Computed values

## PdTe2 [P-3m1], ε_biaxial = -1%, strain plane (0001)
DFT-LDA results
density of states within about 0.4 eV of the Fermi level: 0.478 states/eV per atom

## CoP3 skutterudite, Ir_Co center, on 1 of 8 sublattice sites
GGA-PBE results
remark: doubtful
density of states within about 0.4 eV of the Fermi level: 0.057 states/eV per atom

## WMoS2Se2 [P-6m2], neutral S-on-Mo antisite, 24-atom cell
PBE0 results
remark: doubtful
net spin moment of the cell: 0.500 μB
largest spin moment on one atom: 0.467 μB

## Al2RbCsAs2O7 [Imm2]
MACE-MPA-0 (machine-learned potential) results
transverse speed of sound in a polycrystal: 2.335 km/s
elastic Debye temperature: 291.1 K

## beta-Ge3N4(0001) surface, film thickness 7.7 Å
HSE06@PBE results
ionization potential: 6.80 eV

## MoWS3Se [Pm], atomically thin sheet, 3 monolayers
PBE+D3(BJ) results
remark: doubtful
electron affinity: 5.08 eV

## SnGeSi [P3m1]
GGA-PBE results
remark: doubtful: it includes the strain energy of another functional's geometry
formation energy: 0.13 eV/atom

## SnSiGe4C6 [Cm]
SCAN results
remark: doubtful: it includes the strain energy of another functional's geometry
energy of mixing from SnSi5C6 and SnGe5C6 in the Cm structure: 12.65 meV/atom

## rock-salt InN [Fm-3m], (001) surface, 11.8 Å film
DFT-LDA results
remark: doubtful
density of states within about 0.2 eV of the Fermi level: 0.111 states/eV per atom

## MgO [Fm-3m], (001) surface, 6.3 Å film
HSE06@PBE results
calculated band gap: 5.06 eV
experiment: bulk MgO (rock-salt, Fm-3m): band gap = 7.8 eV (approximate)

## MoSe2, atomically thin sheet
HSE results
ionization potential: 5.75 eV

## Hf2Te3S3, I substituting for S (next to 2 Hf and 1 Te) in a sheet, 1 in 12
r²SCAN results
remark: doubtful
work function: 4.83 eV

## Pb2K2Si2O7(10-10) surface [P-3], film thickness 5.0 Å
HSE06+D3(BJ) results
calculated band gap: 4.32 eV

## cubic perovskite BaMoO3 [Pm-3m], neutral Ba vacancy, 40-atom cell, from the pure elements
DFT-LDA results
remark: doubtful: it includes the strain energy of another functional's geometry
formation energy: 4.43 eV

## GaPO4(100) surface [I-4], film thickness 4.9 Å
GGA-PBEsol results
ionization potential: 8.23 eV

## AlN(10-10) surface, film thickness 5.4 Å
PBE0@PBE results
ionization potential: 6.95 eV
experiment: AlN (P63mc): ionisation energy = 9.5 eV (air-exposed epitaxial film, unchanged after sputter and anneal, synchrotron ARUPS)